First-principles data

Ge in place of one Ir atom 3.5 Å below the Si-terminated IrSi(011) surface, axes b < a < c
functional: RPBE on rescaled rev-vdW-DF2 geometries
remark: the same calculation in rev-vdW-DF2 missed its lab check on pure metals; a whole plane shifted sideways, so it may depend on the slab's size
Ge-for-Ir substitution energy vs. solid germanium and iridium: 1.88 eV

nitrogen incorporated in place of oxygen in an amorphous oxide of In, Ga and Zn in the atomic ratio 2:1:2, averaged over sites
functional: HSE06
remark: a learned potential made the glass; not checked against measurements, and a related check on crystals missed; a single hole may be bound too weakly
effective U parameter (correlation energy): -0.15 eV

methylated amorphous SiO2 (a model of SiOCH), with 2.8 Si-CH3 and 1.4 OH per nm², trihydrido(trimethylamine)aluminium adsorbed, 1.45 nm² cell, gas at 10 Pa
functional: transition-state theory on r2SCAN+rVV10
remark: not checked against measurements; one patch of a glass that a learned potential made; the slab may have a lower form
log10 of the equilibrium fractional coverage by the intact molecule at 250 °C, ignoring reactions: -5.7

amorphous HfO2 surface bearing 6.7 OH groups per nm², reaction O-H* + HfCp(OMe)3 → O-Hf(OMe)3* + CpH (HfCp(OMe)3 = (cyclopentadienyl)trimethoxohafnium) at a full inhibitor layer of bis(dimethylamino)dimethylsilane (bound by SiMe2(NMe2)2 + H* → SiC4H12N* + C2H7N; 1.7 per nm²), less one molecule per cell,, A = 1.19 nm² per cell
functional: HSE06-D3(BJ)//r2SCAN+rVV10
remark: not checked against measurements; one patch of a glass that a learned potential made
ΔE, separated reactants → adsorbed products: -1.40 eV
net reaction energy with reactants and products at infinite separation: -0.79 eV

an O vacancy near the interface of amorphous Al2O3 on amorphous SiO2, 0.6 Å into the amorphous Al2O3 from interface 1
functional: r2SCAN
remark: one site in one model; a metastable level in HSE06; a lower structure may be missing; the same calculation in HSE06 missed its lab check
ε(+2/+1) − E_VBM, a-Al2O3: 2.30 eV

bare (10-10) face of AlN, surface Al atom (bonded to 3 N, and to C of the adsorbate; 0.1 Å below the adsorbate-free surface's top heavy atom) beside intact adsorbed CO, coverage 1.08 × 10¹⁴ cm⁻²
functional: r2SCAN ΔSCF on r2SCAN+rVV10 geometries
remark: its lab check passed, but had no case like this
Al 2p3/2 binding energy shift relative to the substrate peak: 0.58 eV
initial-state term of ΔE_B(Al 2p3/2) relative to the substrate line: 0.38 eV
ΔBE_final(Al 2p3/2) vs. substrate peak: 0.20 eV

amorphous In-Ga-Zn oxide (In:Ga:Zn = 5:1:3), O atom (bonded to 2 In and 1 Zn; to 2 In and 2 Zn without the defect; 1.64 Å from the defect) at interstitial H (charge +1; as a hydroxyl; nearest metals Zn at 2.4 Å, In at 2.7 Å, In at 2.9 Å, In at 2.9 Å and In at 2.9 Å)
functional: r2SCAN
remark: such values missed their lab check; a learned potential made the glass; includes a lasting rearrangement of the glass
¹⁷O quadrupolar coupling constant C_Q: 3.35 MHz
asymmetry parameter η of the electric field gradient tensor: 0.39

antipolar orthorhombic (Pbca) Hf0.5Zr0.5O2 with Ti on 12.5% of the cation sites, stress-free, one quasi-random Hf14Zr14Ti4O64 cell
functional: r2SCAN
remark: not checked against measurements
E − E_Pca2_1: -4.7 meV per formula unit

Si0.25Ge0.75(001)-2×1 with co-adsorbed H on surrounding sites, reaction Cl* + H* → HCl(g) (recombinative desorption) at the two atoms of one dimer (Si-Cl and Si-H), A = 2.51 nm² per surface cell
functional: HSE06-D3(BJ)//r2SCAN+rVV10
remark: r2SCAN+rVV10 missed its lab check on barriers; one random arrangement of the alloy
ΔE‡: 2.64 eV
reverse barrier from the adsorbed products: 0.00 eV
energetic span of the reaction path, desorption included (largest rise from any state to a later one): 2.96 eV

Pd2Si in P-62m, (10-11) surface, outer planes as cut: Si/PdSi/Si/Pd at depths of 0.0/0.5/1.0/1.2 Å
functional: RPBE//rev-vdW-DF2
remark: not checked against measurements
electron work function: 4.62 eV
measured: Pd2Si (P-62m): work function = 5.1 eV (approximate mid-value of reported values)

amorphous Ga-Zn oxide (Ga:Zn = 5:1), Ga atom (bonded to 4 O; 3.17 Å from the defect) at interstitial H (charge +1; as a hydroxyl; nearest metals Ga at 2.4 Å, Zn at 2.4 Å, Ga at 2.6 Å, Ga at 3.1 Å and Ga at 3.2 Å)
functional: LAK on r2SCAN geometries
remark: such values missed their lab check; a learned potential made the glass
⁷¹Ga quadrupolar coupling constant C_Q: -23.1 MHz

N on O's site in amorphous Ga2O3, at an O site originally bonded to Ga at 1.90 Å, Ga at 1.90 Å, Ga at 1.98 Å
functional: DD-PBE0
remark: a learned potential made the glass; not checked against measurements, and a related check on crystals missed; a single hole may be bound too weakly; one site in one model
effective U parameter (correlation energy): 0.75 eV

non-crystalline InGaZnO4 formed by cooling at 270 kelvin per picosecond, O atom (bonded to 2 In and 1 Zn at 1.91 to 2.10 Å), quenched structure 3, no defects
functional: HSE06 on r2SCAN geometries
remark: such values missed their lab check; a learned potential made the glass
¹⁷O quadrupolar coupling constant C_Q: 5.57 MHz

Cu in Fm-3m, Zr on Cu's site
functional: PBEsol
remark: this method missed its lab check
relaxation volume: 11.2 Å3
dE_f/dε for biaxial strain in the (111) plane, tension positive: -150 meV/%
slope of defect formation energy vs. axial tensile strain, uniaxial stress in the [100] direction: -20 meV/%

Al(CH3)2ClI* → Al(CH3)2I* + Cl* on the Al-terminated θ-CuAl2(001) surface
functional: optB88-vdW//rev-vdW-DF2
remark: the same calculation in rev-vdW-DF2 missed its lab check; a lower path, on which other bonds change too, may exist
activation energy from the adsorbed reactant: 0.65 eV

a-Si3N4 slab terminated by NH2 (4.3 nm⁻²) and NH (4.3 nm⁻²), reaction Mo(CO)6 → MoC6O6(NH2)* (in which the surface's Si-N bond parts, with what it took from the surface in brackets) at a full inhibitor layer of hexafluoroacetylacetone (enol) (bound by Hhfac + NH2* → C5HO2F6* + NH3; 1.7 per nm²), less one molecule per cell,, A = 1.16 nm² per cell
functional: ωB97M-V//r2SCAN+rVV10
remark: not checked against measurements; its edge-sharing tetrahedra may be unusually reactive; one patch of a glass that a learned potential made; the slab has a lower form
E_TS relative to the separated reactants: 0.90 eV
transition-state energy relative to the adsorbed state: 1.69 eV
E_TS(inhibited) − E_TS(uninhibited), each at its best site: -0.27 eV
ΔE, separated reactants → adsorbed products: -0.44 eV